First-principles data

Cd3SbI3 (space group Pm) | PET-OMat-S (machine-learned potential) (remark: without LO-TO splitting) | highest zone-center phonon frequency: 184 cm⁻¹
trigonal As2 Ga2 In1 N1 (space group P3m1, #156) | PET-OMat-S (machine-learned potential) (remark: without LO-TO splitting) | highest zone-center phonon frequency: 546 cm⁻¹
tetragonal C2 Si1 Ta1 (space group P-4m2, #115) | r2SCAN (remark: without LO-TO splitting) | highest zone-center phonon frequency: 728 cm⁻¹
Cs2KHTe2O8 (space group C2/m) | MACE-MPA-0 (machine-learned potential) (remark: without LO-TO splitting) | highest zone-center phonon frequency: 1454 cm⁻¹
C8H2Br4O4 (space group C2/m) | SevenNet-0+D3(BJ) (machine-learned potential) (remark: without LO-TO splitting) | highest zone-center phonon frequency: 2435 cm⁻¹
tetragonal Mn-Co-Fe compound MnCo4Fe4 (space group I4/mmm, #139) | r2SCAN (remark: doubtful: it relaxed to a cell whose proportions differ from the given one's by over 8%; without LO-TO splitting) | highest zone-center phonon frequency: 284 cm⁻¹
triclinic C32H26P2O4 (space group P-1, #2) | HSE06+D3(BJ) (remark: without LO-TO splitting) | highest zone-center phonon frequency: 3264 cm⁻¹
hexagonal yttrium lead carbide (Y2PbC) (space group P63/mmc, #194) | SevenNet-l3i5 (machine-learned potential) (remark: without LO-TO splitting) | highest zone-center phonon frequency: 398 cm⁻¹